low-density amorphous structure of InGaZnO4 at 5.53 grams per cubic centimetre, O atom (bonded to 1 Ga and 2 Zn; 2.97 Å from the defect) at an O vacancy holding two H (charge 0; as two H on metals; the missing O was bonded to 2 In and 2 Zn; nearest metals In at 2.0 Å, Zn at 2.2 Å, In at 2.3 Å, Zn at 2.5 Å and Zn at 3.5 Å) by r²SCAN (remark: not checked against measurements; a learned potential made the glass; with the core hole its sign may differ) → initial-state O 1s core-level binding energy shift relative to the O average in the defect-free film 0.64 eV, initial-state chemical shift of the O 1s XPS binding energy from the same atom's defect-free value -0.21 eV
amorphous In-Ga-Zn oxide (In:Ga:Zn = 2:1:1), O atom (bonded to 3 In; 3.97 Å from the defect) at an O vacancy holding one H (charge -1; as H on metal; the missing O was bonded to 1 In, 1 Ga and 2 Zn; nearest metals In at 1.8 Å, Zn at 2.0 Å, Zn at 2.3 Å, Ga at 2.7 Å and Ga at 3.5 Å) by r²SCAN (remark: not checked against measurements; a learned potential made the glass; it may ionize in a larger cell; metals trap two of the electrons, and in HSE06 such forms are almost never as stable as charge +1; without the cell's charged background, about 0.2 eV higher per unit of positive charge; with the core hole its sign may differ) → initial-state O 1s core-level binding energy shift relative to the O average in the defect-free film -0.30 eV, initial-state chemical shift of the O 1s XPS binding energy from the same atom's defect-free value 0.04 eV
a-InGaZnO (In:Ga:Zn = 10:1:1), O atom (bonded to 4 In; 3.39 Å from the defect) at interstitial H (charge -1; as a hydroxyl; nearest metals In at 2.6 Å, In at 2.7 Å, In at 2.7 Å, In at 2.8 Å and In at 2.9 Å) by r²SCAN (remark: not checked against measurements; a learned potential made the glass; it may ionize in a larger cell; metals trap two of the electrons, and in HSE06 such forms are almost never as stable as charge +1; without the cell's charged background, about 0.2 eV higher per unit of positive charge; with the core hole its sign may differ) → initial-state O 1s core-level binding energy shift relative to the O average in the defect-free film -0.32 eV, initial-state chemical shift of the O 1s XPS binding energy from the same atom's defect-free value -0.06 eV